HSE06 on r2SCAN geometries gives a Zn atom (with a share of the trapped electrons; neighbours O at 2.05, 2.14 and 2.14 Å; nearest metal Ga at 2.46 Å; 2.31 Å from the defect) at interstitial H (charge -1; as a hydroxyl; nearest metals Ga at 2.3 Å, Zn at 2.3 Å, Zn at 2.4 Å, Zn at 2.6 Å and Zn at 2.7 Å) in non-crystalline Ga-Zn oxide of metal composition Ga:Zn = 1:2 (remark: such values missed their lab check; a learned potential made the glass; metals trap two of the electrons, and in HSE06 such forms are almost never as stable as charge +1; includes a lasting rearrangement of the glass) a quadrupole coupling C_Q of ⁶⁷Zn of -27.2 MHz and a field-gradient asymmetry η of 0.53. PBE0-D3(BJ)//ωB97X-D3(BJ) gives the gas-phase dissociative ionization e⁻ + FeCpH → FeCp + H⁺ + 2 e⁻ (remark: not checked against measurements; a ground state's spin is unsure) a thermochemical threshold energy at 0 K of 16.65 eV.